Calculated properties

- NO adsorbed on Al-terminated D023-ZrAl3(110): rev-vdW-DF2 (remark: this method missed its lab check; some starts fell apart, so it may be short-lived) E_ads (negative if bound) -3.22 eV, ΔEf (vs. NH3(g), H2O(g), H2(g)) 0.99 eV
- SiH3CH3/CoSi(100) (Co/Si termination, Cp precoverage 1.9 nm⁻²), 1.56 nm² surface supercell: optB88-vdW//rev-vdW-DF2 (remark: the same calculation in rev-vdW-DF2 missed its lab check on clean surfaces; it may split as it lands) E_ads (negative if bound) -1.17 eV
- RuCp2 adsorbed on fluorinated monoclinic ZrO2(001), with 7.5 bridging F per nm², coverage 0.93 per nm², intact: ωB97M-V//r2SCAN+rVV10 (remark: not checked against measurements) adsorption energy E_ads (negative = exothermic) -0.80 eV
- adsorbed I atom on the Si-terminated (011) surface of PtSi (cell axes b < a < c) carrying 5.1 preadsorbed F per nm², 1.58 nm² surface supercell: r2SCAN+rVV10//rev-vdW-DF2 (remark: the same calculation in rev-vdW-DF2 missed its lab check on clean surfaces) E_ads (negative if bound) -1.78 eV, ΔE_ads relative to the clean surface (positive = weaker adsorption) 1.10 eV
- Al(acac)I2 adsorbed on Al/Cu-terminated η2-CuAl(001) (axes b < c < a), acac: acetylacetonate: rev-vdW-DF2 (remark: this method missed its lab check; some starts fell apart, so it may be short-lived) E_ads (negative if bound) -2.37 eV, formation energy E_f with respect to solid aluminum and gaseous CH4, H2O, HI and H2 -0.96 eV
- SiH2Cl2/a-Al2O3, clean amorphous surface, associative (non-dissociative) adsorption at 0.90 nm⁻²: RPBE-D3//r2SCAN+rVV10 (remark: not checked against measurements; one small patch, and a learned potential made the glass; at best metastable, as a reacted form is lower in r2SCAN+rVV10) adsorption energy E_ads (negative = exothermic) -0.56 eV
- SiCl4 on Ni/Si-terminated NiSi(111) with 6.9 preadsorbed Cl atoms/nm², 1.16 nm² surface supercell: RPBE//rev-vdW-DF2 (remark: the same calculation in rev-vdW-DF2 missed its lab check on clean surfaces) E_ads (negative if bound) 0.26 eV, ΔE_ads relative to the clean surface (positive = weaker adsorption) 0.02 eV
- ZnCl2 on W(110): rev-vdW-DF2 (remark: this method missed its lab check; some starts fell apart, so it may be short-lived) E_ads (negative if bound) -2.21 eV, formation energy E_f with respect to solid zinc and gaseous HCl and H2 -3.00 eV
- adsorbed Al(CH3)3 on the aluminum-terminated (110) surface of Al3Ta already bearing 8.6 CH3O per square nanometer, 1.4 nm² surface supercell: RPBE//rev-vdW-DF2 (remark: the same calculation in rev-vdW-DF2 missed its lab check on clean surfaces; an adsorbed state may be short-lived; the layer has a lower arrangement that the search missed) E_ads (negative if bound) 0.22 eV
- GaMe3 adsorbed on bare anatase TiO2(001), associative (non-dissociative) adsorption at 0.78 nm⁻²: RPBE-D3//r2SCAN+rVV10 (remark: not checked against measurements; partly dissociated, with a bond stretched by over 18%; the real surface's reconstruction is left out; the surface is metastable, as it has a lower form; a bond of the surface opens) adsorption energy E_ads (negative = exothermic) -1.45 eV
- CO on bare (11-20)-oriented 4H-SiC, associative (non-dissociative) adsorption at 0.93 nm⁻²: ωB97M-V//r2SCAN+rVV10 (remark: the same calculation in r2SCAN+rVV10 missed its lab check) adsorption energy E_ads (negative = exothermic) -1.02 eV
- CF2O adsorbed on Rh(100): optB88-vdW//rev-vdW-DF2 (remark: the same calculation in rev-vdW-DF2 missed its lab check; some starts fell apart, so it may be short-lived) E_ads (negative if bound) -0.80 eV, formation energy ΔEf with respect to gaseous H2O, CH4, HF and H2 1.88 eV